MS2 predicts that Ge2SeTe (Pmc21) has a hole effective mass mh* harmonically averaged over directions of 0.466 m₀. PBEsol predicts that LaAuO3 (P21/m) has a hole effective mass mh* harmonically averaged over directions of 1.790 m₀, a Hill-averaged shear modulus GH of 32.58 GPa, a Young's modulus E in the Hill approximation of 88.68 GPa, a ν (Hill average) of 0.361 and a longitudinal wave velocity of the polycrystalline aggregate of 4.261 km s⁻¹. r²SCAN+rVV10 gives Hf3S5Se (Cm, #8) a hole effective mass mh* harmonically averaged over directions of 0.349 m₀. rVV10 gives ZrTeSe4 (C2/m, #12) a hole effective mass mh* harmonically averaged over directions of 0.131 m₀, a Hill-averaged shear modulus GH of 20.28 GPa, a Young's modulus E in the Hill approximation of 50.62 GPa and a ν (Hill average) of 0.248. PBEsol+D3(BJ) predicts that Ag2HgGeS4 (I-4, #82) (remark: doubtful) has a hole effective mass mh* harmonically averaged over directions of 0.962 m₀. rev-vdW-DF2 predicts that SiGeS2Se2 (P21) (remark: doubtful) has a hole effective mass mh* harmonically averaged over directions of 1.600 m₀. GLLB-SC gives HgZn2SSe2 (I-4m2, #119) a hole effective mass mh* harmonically averaged over directions of 0.212 m₀. PBEsol gives Sr4Li4CuAg3O8 (Pm) a hole effective mass mh* harmonically averaged over directions of 1.026 m₀. PBEsol predicts that Cu3AgAl4O8 (R-3m, #166) (remark: doubtful) has a hole effective mass mh* harmonically averaged over directions of 1.023 m₀. r2SCAN predicts that Cs4CrTe4 (I-42m, #121) has a hole effective mass mh* harmonically averaged over directions of 2.815 m₀ and a maximum spin magnetic moment on a single atom of 2.710 μB. EV93 gives ZnTaVO6 (Cm, #8) (remark: doubtful) a hole effective mass mh* harmonically averaged over directions of 1.679 m₀. r2SCAN predicts that Rb3TcO4 (I-42m) (remark: doubtful) has a hole effective mass mh* harmonically averaged over directions of 5.755 m₀. PBEsol gives Mg2Zn4GeO8 (I4/mmm, #139) a hole effective mass mh* harmonically averaged over directions of 0.828 m₀, a Hill-averaged shear modulus GH of 76.27 GPa, a Young's modulus E in the Hill approximation of 197.2 GPa, a largest normal-mode wavenumber at the simulation cell's Brillouin-zone center of 587.1 1/cm, a Mg6GeO8–Zn6GeO8 mixing energy (Fm-3m endmembers as reference) of -5.442 meV atom⁻¹ and a ν (Hill average) of 0.293. HSE06 predicts that GaB4AsP3Sb (P1) has a hole effective mass mh* harmonically averaged over directions of 0.309 m₀ and a GaB4P4Sb–GaB4As4Sb mixing energy (I-4 endmembers as reference) of 2.168 meV atom⁻¹. r2SCAN gives Zn4HfSn3O12 (P-1, #2) (remark: doubtful) a hole effective mass mh* harmonically averaged over directions of 2.762 m₀. mBEEF predicts that BaAg2F12 (P-4m2, #115) (remark: doubtful) has a hole effective mass mh* harmonically averaged over directions of 5.311 m₀.